{"formula": "Cu3Ga", "sg": "Fm-3m", "xc": "r2SCAN", "mean atomic volume [A^3/atom]": 12.2}